Crystal & Case & Functional & Remark & Result \\
\hline
clean TiN(100) & reaction [CH2O3S]H* + RuO4 → [CH2O3S]ORuO2(OH)* at a full inhibitor layer of methanesulfonic acid (bound by MeSO3H → CH3SO3* + ½ H2; 5.6 per nm²), 1.78 nm² cell, gas at 10 Pa & transition-state theory on optB88-vdW//r2SCAN+rVV10 & not checked against measurements; an unconfirmed saddle; its electronic state is in doubt; the adsorbed precursor is ionized, so this holds only at about one per cell; with estimated vibrations & Arrhenius activation energy of the reaction from the adsorbed state (250 °C) 1.60 eV; log10 of the rate constant of the reaction from the adsorbed state in s⁻¹ (250 °C) -4.6 \\
(001)-oriented monoclinic HfO$_2$ with an aminated surface of 3.8 NH$_2$ bridges and 3.8 OH bridges per nm² & reaction Mo(CO)6 → Mo(CO)5* + CO, 1.06 nm² cell, gas at 10 Pa & transition-state theory on ωB97M-V//r2SCAN+rVV10 & r2SCAN+rVV10 missed its lab check on sticking probabilities; the slab has a lower form & Arrhenius activation energy of the reaction from the adsorbed state (250 °C) 1.29 eV; log10 of the rate constant of the reaction from the adsorbed state in s⁻¹ (250 °C) 0.6; log10 of the reverse rate constant in s⁻¹ (250 °C) 8.3; log10 of the reaction probability per collision (250 °C) -10.6 \\